{"compound": "threefold-coordinated oxygen vacancy adjacent to Sr in 6 nm HfO2 on 3 nm SiO2", "method": "VASP (PBEsol, Makov-Payne)", "binding energy [eV]": 1.79, "memory window [V]": 3.15, "log10 of the retention time in s": 4.63, "log10 of the erase time in s": -2.66}